Computed values

| formula | space group | system | method | remark | result |
|---|---|---|---|---|---|
| Ba2MgIn3 | Cm | +1.5% biaxial strain in the (001) plane | SevenNet-l3i5 (machine-learned potential) | - | mean atomic volume 34.1 Å³/atom |
| SrCdS2O8 | R-3 | - | DFT-r2SCAN | - | static k value 9.0 |
| KNaCu2Te2 | P-3m1 | - | r2SCANh | - | calculated E_gap 1.72 eV |
| SrOs2O6 | P-31m | - | DFT-r2SCAN | doubtful: differences from other cells or methods may come from unequal k-meshes, smearings or other settings | lowest zone-center optical phonon frequency (negative if imaginary) 100.9 1/cm |